DFT results

Ba4Sr2AlGaO2 (I4/mmm) by hybrid DFT (HSE06) -> calculated band gap 0.00 eV
tetragonal In₂Sr₄N (I4₁/amd), calcium replacing strontium (13-fold site), 1 of 16 replaced by hybrid DFT (HSE06) -> density of states within about 0.4 eV of the Fermi level 0.338 states/eV per atom
rhombohedral CuPt₂ (R3̄m), (101̄1) facet, film 11.6 angstroms in thickness by DFT-PBEsol -> work function 5.63 eV
tetragonal Ga₅Fe (I4/mcm), indium replacing gallium (2-fold site), 1 of 20 replaced by HSE12s (remark: doubtful) -> spin polarisation near the Fermi level -20.74 %, net spin moment of the cell 10.42 μB, largest spin moment on one atom 3.051 μB
orthorhombic Al₄InAs₃Sb₂ (Imm2) by DFT (r2SCAN) -> mean electron effective mass 0.14 electron masses
monoclinic ZnLiNaSe₂ (C2/m), (010) facet, film 8.1 angstroms in thickness by AM05 (remark: doubtful: it includes the strain energy of another functional's geometry) -> surface energy 0.48 J/m²
Ba3Sr3TiO8 (C2/m) by DFT (r2SCAN) (remark: doubtful) -> hole mass (harmonic mean over directions) 1.015 m_e
trigonal W₂NbTaS₈ (P3m1) by hybrid DFT (HSE06) -> density of states within about 0.4 eV of the Fermi level 0.292 states/eV per atom
Ta2VMo3 (R-3m) by DFT-PBEsol -> bulk modulus 243 GPa
tetragonal Rh₂La₃C₂N₃ (I4/mmm), neutral missing lanthanum atom (13-fold site), 50-atom supercell, referenced to the pure elements by r²SCAN+SOC (remark: doubtful: it includes the strain energy of another functional's geometry) -> formation energy 3.43 eV
HfTi5Ga6 (Immm), neutral Hf-on-Ga antisite (next to 4 Ga, 2 Hf and 6 Ti), 36-atom cell, from the pure elements by PET-OMAD-S (machine-learned potential) -> formation energy 1.57 eV
orthorhombic PtOF₂ (Pca2₁), nanosheet, 2 ML by HSE06+D3 -> electron affinity 8.07 eV
Ni3AuBi8 (R-3), (0001) surface, 7.5 Å film by DFT-PBEsol (remark: doubtful: the cells may differ in a second way, such as a distortion that only some of them made, so their differences needn't come from the stated change) -> surface energy 0.79 J/m²
orthorhombic SnHfO₄ (Cmmm) by DFT (r2SCAN) -> shear modulus (Hill average) 103.4 GPa, Young's modulus (Hill average) 267.7 GPa, Poisson's ratio (Hill average) 0.294, longitudinal speed of sound in a polycrystal 6.619 km/s, transverse speed of sound in a polycrystal 3.575 km/s, elastic Debye temperature 513.9 K
orthorhombic RuCr₃V₃Mn (Pmmm) by AM05 (remark: doubtful: it includes the strain energy of another functional's geometry) -> formation energy -0.15 eV per atom
Ga2NAs (R3m), (11-20) surface, 7.2 Å film by r²SCAN+rVV10 -> electron affinity 4.40 eV
monoclinic Mg₃HgTe₄ (Cm) by DFT-PBEsol -> mean electron effective mass 0.08 electron masses
monoclinic potassium dioxodithiomolybdate (C2/c), (001) facet, film 12.3 angstroms in thickness by vdW-DF2 (remark: doubtful: it includes the strain energy of another functional's geometry) -> surface energy 0.22 J/m²
orthorhombic Ir₇CoFe₄ (Cmmm) by HSEsol (remark: not the ground state) -> density of states within about 0.4 eV of the Fermi level 0.564 states/eV per atom, spin polarisation near the Fermi level -6.20 %, largest spin moment on one atom 3.493 μB, energy of mixing from Fe5Ir7 and Co5Ir7 in the Cmmm structure -1.168 meV/atom
LaAg2Sn2 (I4/mmm) by DFT-PBEsol -> volume 23.8 Å³ per atom
tetragonal GaPd₂CaGe (P4/nmm), (100) facet, film 8.3 angstroms in thickness by mBEEF -> density of states within about 0.2 eV of the Fermi level 0.522 states/eV per atom
tetragonal Rh₂SrSiAs (I4mm), neutral silicon-on-rhodium antisite, 25-atom supercell, referenced to the pure elements by SevenNet-0 (machine-learned potential) -> formation energy 1.38 eV
ZrSeTe (C2/m) by rev-vdW-DF2 -> volume 27.9 Å³ per atom
rhombohedral AuCo₂Sc₄ (R3̄m), (0001) facet, film 7.1 angstroms in thickness by MS-B86bl -> density of states within about 0.2 eV of the Fermi level 0.801 states/eV per atom